{"compound": "InAg2Sr2 (100)", "space_group": "C2/c", "system": "film 10.2 angstroms in thickness", "method": "r²SCAN+D4", "workfunction [eV]": 2.49}
{"compound": "Bi6AgPt", "space_group": "R-3", "system": "neutral antisite Bi on the Ag sublattice, 32 atoms per supercell", "method": "r2SCAN", "mean radial displacement of the defect's first coordination shell (positive outward) [Å]": 0.229, "displacement d_max of the most displaced host atom [Å]": 0.272}
{"compound": "Sc4AsTe2Se2", "space_group": "C2/m", "method": "PBEsol", "volume per atom [Å^3/atom]": 23.5}
{"compound": "MgScNi", "space_group": "P4/mmm", "system": "(110) surface, 9.0 Å film", "method": "HSEsol", "near-Fermi-level density of states (DOS, window half-width ≈ 0.2 eV) [states/eV per atom]": 0.556}
{"compound": "VCa6O8", "space_group": "I4/mmm", "system": "neutral interstitial Ca, 30-atom host supercell, chemical potentials taken from the elemental phases", "method": "PBEsol", "E_f [eV]": -1.74}
{"compound": "AuNi3Sn3", "space_group": "Cm", "system": "(010) surface, 10.0 Å film", "method": "PET-OMat-S (machine-learned potential)", "surface formation energy [J/m²]": 1.08}
{"compound": "AlNiPdHf (10-10)", "space_group": "P6_3mc", "system": "film 10.8 angstroms in thickness", "method": "HSE06", "workfunction [eV]": 3.79}
{"compound": "trigonal potassium hexahydridosilicate (11-20)", "system": "film 10.6 angstroms in thickness", "method": "HSE06", "computed lowest direct bandgap [eV]": 2.478}